First-principles data

Q: What does r²SCAN give for the (210) surface of Zr5Te4 (space group I4/m)?
A: The E_vac − E_F is 3.51 eV.

Q: What does r²SCAN give for the (010) face of orthorhombic Ti₅Rh (space group No. 63)?
A: The E_vac − E_F is 3.94 eV.

Task: estimate the r²SCAN result for the (112) surface of Sc2Pt (space group Pnma).
Answer: E_vac − E_F 3.52 eV

Q: What does PBEsol give for the (101̄0) face of hexagonal Nb₄AlC₂ (space group No. 194)?
A: The E_vac − E_F is 4.27 eV.